## the reaction SiH3N(CH3)2* → SiH2N(CH3)2* + H* on Mo(321)
RPBE//rev-vdW-DF2 results
remark: it probably has a faster way to split
forward barrier Ea,fwd, referenced to the adsorbed reactant: 0.03 eV
transition-state energy relative to the gas-phase reactant: -1.68 eV

## fifth intermediate in the aqueous cleavage of the Si-N bond of SiF3-NHSiH3 (a cluster model of silicon nitride) by NH2OH (by its O), 3 further explicit waters, etchant at 1 mol/L, associative path; at this point: adduct
ωB97M-V/SMD//B3LYP-D4 results
Si-N WBO (bond to leaving group): 0.42
IAO charge on the central Si atom: 1.92 e
leaving-nitrogen IAO charge: -0.93 e

## gas-phase dissociation Nb(OEt)3⁻ → Nb(OEt)2 + OEt⁻
ωB97M-V//ωB97X-D3(BJ) results
remark: not checked against measurements; the ion is at best metastable
energy of dissociation at 0 K: 2.65 eV

## Cl elimination from cyclo[CH(SiCl₂)CHCHCHCH]* to give cyclo[CH(SiCl)CHCHCHCH]* + Cl* on the Si-terminated (011) face of PtSi (b < a < c)
RPBE//rev-vdW-DF2 results
remark: not checked against measurements
reaction energy for separately adsorbed reactants and products: -0.45 eV